DFT results

Calculations on Ca3SiGe5 (space group R3) with DFT (PBEsol) (remark: doubtful: it includes the strain energy of another functional's geometry) yield a mixing energy relative to CaGe2 and CaSi2 in the P-3m1 structure of 5.329 meV atom⁻¹.